Simulation summary

Within GGA-PBEsol, the band of the bend of OH bonded to two Hf (the 4th highest in wavenumber of 4 such; one mode per cell) at the reacting site after the step O-H* + SiH3(NSi2H6) → O-SiH3* + disilazane on hydroxylated m-HfO<sub>2</sub>(-111) surface (OH coverage: 2.3 nm⁻² terminal, 2.3 nm⁻² bridging) (lateral cell size 1.3 nm²) (remark: such values missed their lab check in r2SCAN+rVV10; the product may have lower forms) is found to have a harmonic vibrational wavenumber ν̃ of 694 cm⁻¹.

Aluminum-site molybdenum in 2H-aluminum nitride (charge +1, spin 1, about C3v symmetry, nucleus: Mo with 4 N at 1.96 to 2.06 Å, part of the defect and with the most spin) was studied in r²SCAN on HSE06 geometries (remark: transition-metal guests' couplings missed their lab check; the orbital term is left out, and may be large), where its a<sub>iso</sub> for molybdenum-95 equals 66.0 MHz and its molybdenum-95 axial hyperfine coupling b (A∥ = a + 2b) equals -8.14 MHz.

Within PBEsol + non-self-consistent spin-orbit coupling on rescaled r²SCAN geometries, a freestanding 0.21 nm (01-12) film of Al<sub>3</sub>Pt<sub>2</sub> (space group P-3m1, #164) (3-layer slab at 300 K, current in the [01-1-1] direction) (remark: not checked against measurements; very sensitive to the Fermi level) is found to have a ballistic conductance per unit width G/W of 0.636 G₀/nm, a ballistic conductance per unit cross-sectional area of 0.233 ×10¹⁵ S/m², a conductance per unit cross section relative to bulk in the ballistic limit of 0.547 and a σ/σ<sub>bulk</sub> (same constant τ) of 0.331.

Within PBEsol ΔSCF on r²SCAN+rVV10 geometries, a Cl atom (in Cl3Si; bonded to Si) of the adsorbed product of the step SiCl4 → SiCl3* + Cl* on bare Ru(0001) (coverage 0.99 per nm²) (remark: not checked against measurements; the product may have lower forms) is found to have a ΔBE(Cl 2p3/2) vs. Cl bonded to Si in SiCl<sub>4</sub>(g) (adsorbate-free surface work function Φ added) of -2.42 eV.

Within r²SCAN molecular dynamics, a struck S lattice atom in tungsten disulfide (2H, bonded to 3 W, 150 atoms at 0 K, r2SCAN+rVV10 lattice, kick [0.7 0.3 -1 0.48], 31° off bond, 0.8 Å impact parameter with the S atom 4.4 Å ahead) (remark: not checked against measurements) is found to have a total formation energy of the relaxed defects left by a recoil of 56.3 eV of 6.50 eV and a total formation energy of the relaxed defects left by a recoil of 61.6 eV of 7.16 eV.

Within r²SCAN, a Ga atom (bonded to 4 O at 1.81 to 1.86 Å) in indium gallium oxide (amorphous, 1 In per 1 Ga) (pristine, quenched model 8) (remark: such values missed their lab check; a learned potential made the glass) is found to have a ⁷¹Ga quadrupole coupling C_Q (eQV_zz/h) of 16.4 MHz and an electric-field-gradient (EFG) asymmetry η of 0.63.

Within r²SCAN, a free-standing 0.95 nm diameter [001] nanowire of PtSi (space group Pnma) (28 atoms per repeat, as Pt14Si14) (remark: partly reconstructed from the ideal cut) is found to have a Fermi-level density of states D(E<sub>F</sub>) after broadening (E<sub>F</sub> lying in the energy gap) of 0.305 states/(eV atom).

An In atom (bonded to 5 O at 2.09 to 2.36 Å) in amorphous InGaZnO_x (In/Ga/Zn molar ratio 5/1/6) (pristine, quenched model 6) was studied in r²SCAN (remark: such values missed their lab check, which had only other elements; a learned potential made the glass), where its ¹¹⁵In C_Q equals -188 MHz and its electric-field-gradient (EFG) asymmetry η equals 0.50.

Within detailed balance with unit sticking on rev-vdW-DF2, the CH<sub>3</sub>NH<sub>2</sub> adsorbate on the Al/Ru-terminated RuAl(110) facet (remark: this method missed its lab check on binding energies) is found to have a log10 of the rate constant for desorption in s⁻¹ at 200 °C of 4.3, a log10 of the rate constant for desorption in s⁻¹ at 300 °C of 6.4 and a log10 of the rate constant for desorption in s⁻¹ at 400 °C of 7.8.

Within r²SCAN+rVV10, the reaction Si-O + H2S → Si-SH + H-O of one molecule with one Si-O bond in porous organosilica glass (SiCOH) with Me/Si = 2/3 (simulation cell: Si<sub>27</sub>C<sub>18</sub>O<sub>45</sub>H<sub>54</sub>) (product structure for one 1.63 Å bond taken as typical, between an attacked Si with 3 O and 1 C nearest neighbours and a leaving O with 2 Si at 143° to the bond) (remark: the glass is a bond-switching model) is found to have a r(Si_attacked–O_leaving) of 3.63 Å, a d(Si–S) between the attacked atom and the S from the molecule of 2.13 Å, a r(S_mol···H_transferred) of 2.99 Å and an interatomic distance between the departing O and the migrating H of 0.97 Å.

Mn on Ge's site in diamond-cubic Ge (space group Fd-3m) (neutral, 3 unpaired electrons, 1e20 defects/cm³) was studied in r²SCAN + T-matrix and Boltzmann transport (remark: this method missed its lab check; leaves out scattering by the defect's spin or reorientation), where its lattice thermal conductivity κ<sub>L</sub> at 300 K in the mass-only approximation for defect scattering equals 59.2 W/(m K) and its lattice thermal conductivity at 300 K with defect scattering from force-constant changes only equals 29.0 W/(m K).

the IrO<sub>2</sub>/o-Hf<sub>0.5</sub>Zr<sub>0.5</sub>O<sub>2</sub>/IrO<sub>2</sub> stack in short circuit ((001)-oriented Pca2_1 film, O-terminated (100) electrodes) (8 cation planes thick, ordered alloy, rutile IrO2 strained to fit the film, abrupt single-domain model, polarization counted from cubic fluorite, with 1/2 N added for each outermost cation at its top interface) was studied in spin-polarized r²SCAN+rVV10 on geometries relaxed without spin (remark: not checked against measurements; an electrode reconstructed), where its ΔE (P<sub>up</sub> state minus P<sub>down</sub> state) equals -0.20 J m⁻².